Simulation summary

Within r2SCAN+rVV10, Er<sub>4</sub>Sb<sub>3</sub> (space group I-43d, cubic) is found to have a density of states at the Fermi energy of 0.88 per eV per atom.
Within r2SCAN, Zn<sub>2</sub>NiHf (space group Cmcm, orthorhombic) is found to have a bare conduction-electron plasma energy E<sub>p</sub> of 4.39 eV, a lowest bare plasma energy over all polarisations of 4.19 eV, a lowest volume plasmon energy E<sub>p</sub> of 15.48 eV, a −ε<sub>1</sub>/ε<sub>2</sub> at 633 nm of 0.05, a solar absorptance of an opaque sample of 40 % and a T<sub>vis</sub> of a 10 nm film of 22 %.
Within r2SCAN, silver indium molybdate (space group C2, monoclinic) is found to have an enthalpy of formation of -1.81 eV/atom.
Within r2SCAN+rVV10, Ho<sub>3</sub>NTe<sub>3</sub> (space group P2<sub>1</sub>/c, monoclinic) is found to have an average volume per atom of 27.4 Å³ per atom.
C<sub>26</sub>H<sub>22</sub>N<sub>6</sub>S<sub>8</sub> (space group P-1, triclinic) was studied in r2SCAN+rVV10, where its reflectivity (450 nm) equals 11 %, its reflectivity (550 nm) equals 9 %, its reflectivity (633 nm) equals 16 % and its reflectivity (650 nm) equals 15 %.
bismuth tungstate (space group Cmc2<sub>1</sub>, orthorhombic) was studied in r2SCAN, where its mass density equals 9.43 g/cm³. When Bi2WO6 (Pca21) is measured, the density is 9.5 g/cm³.
Within r2SCAN, orthorhombic calcium zirconate (space group Pnma, orthorhombic) is found to have a Zr quadrupolar coupling magnitude of 10.6 MHz and a highest NQR transition frequency for Zr of 3.05 MHz.
Within r2SCAN+rVV10 shifted to the HSE06 gap, ZnSr<sub>2</sub>AsP (space group P2<sub>1</sub>/m, monoclinic) is found to have a n<sub>∞</sub> of 2.94, a clamped-ion dielectric permittivity ε(∞) of 8.62, a n(589 nm) of 3.93, a long-wavelength Δn of 0.435, a Δn(589 nm) of 1.075 and an energy at which direct absorption first reaches 1 per micrometre of 1.40 eV.
Within HSE06, Na2[B(OH)4]Cl (space group P4/nmm) is found to have a computed VBM–CBM gap of 6.70 eV.
Cs<sub>4</sub>V<sub>2</sub>O<sub>19</sub>S<sub>4</sub> (space group P-1, triclinic) was studied in r2SCAN, where its average volume per atom equals 17.7 Å³ per atom.
SnCrSe<sub>3</sub> (space group P2<sub>1</sub>/m, monoclinic) was studied in r2SCAN+rVV10, where its Cr 3d partial density of states at the Fermi level per eV per Cr atom equals 0.12, its Sn 5s partial density of states at the Fermi level per eV per Sn atom equals 0.17, its Sn 5p partial density of states at the Fermi level per eV per Sn atom equals 0.071 and its Se 4p partial density of states at the Fermi level per eV per Se atom equals 0.15.
Within r2SCAN+U, Bi2FeTiO6 (space group C2/c) is found to have an energy separation to the next valence band of the same spin of 0.91 eV.
Within r2SCAN+rVV10, Tl2ReCl2F4 (space group C2/m) is found to have an electron DOS effective mass of 6.4 mₑ, an effective density of states in the conduction band at 300 K of 4.1e+20 cm⁻³, an energy distance to the next-lowest conduction band with the same spin orientation of 0.00 eV, a m<sub>h</sub> of 24 mₑ, a m<sub>dh</sub>* of 19 mₑ and a 300 K effective density of valence-band states N<sub>V</sub> of 2e+21 cm⁻³.
Within r2SCAN, SnCrSeF<sub>2</sub> (space group P4/mmm, tetragonal) is found to have a Cr atomic magnetic moment μ(Cr) of 3.05 μB, a Sn atomic magnetic moment μ(Sn) of 0.08 μB and a F atomic magnetic moment μ(F) of 0.03 μB.
Within r2SCAN, Nd<sub>5</sub>As<sub>4</sub>O<sub>12</sub>Cl<sub>3</sub> (space group P2/c, monoclinic) is found to have a per-atom electron population of the occupied O(2p) states of 4.9, an oxygen 2p band centre (filled states only, valence band top at zero) of -2.84 eV, a per-atom electron population of the occupied Cl(3p) states of 5.5 and a chlorine 3p band centre (filled states only, valence band top at zero) of -2.15 eV.
Within r2SCAN+U+rVV10, TiTl<sub>2</sub>KCl<sub>6</sub> (space group P-1, triclinic) is found to have a computed lowest direct bandgap of 1.80 eV and a computed fundamental gap including spin–orbit effects of 1.62 eV.